First-principles data

Crystal & Space group & System & Theory & Remark & Result \\
\hline
Al3 La1 O6(001) & C2/c & 8.2 Å thick film & MS1 & doubtful: it includes the strain energy of another functional's geometry & surface energy per unit area 1.58 J m⁻² \\
Se2 Y3 & P-3m1 & Cl_Se center, on 1 of 14 sublattice sites & HSE06 & - & substitution energy E_sub 1.22 eV \\